Computed values

Sn2GeSi(11-20) surface (space group R3m, rhombohedral), 8.4 Å film with H-terminated surfaces
functional: LDA
IP: 4.64 eV